First-principles data

compound  symmetry  system  theory  remark  result
amorphous phase of Mo54N36O10  -  rapidly cooled from the liquid state  r²SCAN on PBEsol geometries  not fully relaxed; a learned potential made the glass  approximate fractional Mo character of the projected DOS at ε_F 90 %; approximate fractional N character of the projected DOS at ε_F 7 %; approximate fractional O character of the projected DOS at ε_F 2 %
amorphous Ti45W30N25  -  melt-quenched  r²SCAN on PBEsol geometries  its elements have begun to separate, so it may depend on the cell's size; a learned potential made the glass  approximate fractional Ti character of the projected DOS at ε_F 59 %; approximate fractional W character of the projected DOS at ε_F 38 %; approximate fractional N character of the projected DOS at ε_F 3 %
amorphous phase of Ta36Si54C10  -  rapidly cooled from the liquid state  r²SCAN on PBEsol geometries  some light atoms bonded to each other; a learned potential made the glass  approximate fractional Ta character of the projected DOS at ε_F 80 %; approximate fractional Si character of the projected DOS at ε_F 17 %; approximate fractional C character of the projected DOS at ε_F 3 %
cubic hafnium nitride  #225  copper atoms randomly occupying hafnium lattice sites, concentration 6% on the hafnium sublattice, 2.9 per 100 sites overall  r²SCAN on PBEsol geometries  -  approximate percentage of the projected density of states at E_F on Hf atoms 81 %; approximate percentage of the projected density of states at E_F on N atoms 17 %; approximate percentage of the projected density of states at E_F on Cu atoms 2 %
Cu  Fm-3m  randomly placed Ir atoms on Cu sites, 2.9 per 100 lattice sites  r²SCAN on PBEsol geometries  -  approximate percentage of the projected density of states at E_F on Cu atoms 88 %; approximate percentage of the projected density of states at E_F on Ir atoms 12 %
cubic titanium nitride  #225  boron atoms randomly occupying nitrogen lattice sites, concentration 24% on the nitrogen sublattice, 12.0 per 100 sites overall  r²SCAN on PBEsol geometries  -  approximate percentage of the projected density of states at E_F on Ti atoms 86 %; approximate percentage of the projected density of states at E_F on N atoms 10 %; approximate percentage of the projected density of states at E_F on B atoms 4 %
Ru2Al3  I4/mmm  randomly placed interstitial N atoms, 6.0 per 100 lattice sites  r²SCAN on PBEsol geometries  -  approximate percentage of the projected density of states at E_F on Al atoms 11 %; approximate percentage of the projected density of states at E_F on Ru atoms 86 %; approximate percentage of the projected density of states at E_F on N atoms 4 %
amorphous phase of Ti30Al45C25  -  rapidly cooled from the liquid state  r²SCAN on PBEsol geometries  some light atoms bonded to each other; a learned potential made the glass  approximate fractional Ti character of the projected DOS at ε_F 83 %; approximate fractional Al character of the projected DOS at ε_F 10 %; approximate fractional C character of the projected DOS at ε_F 7 %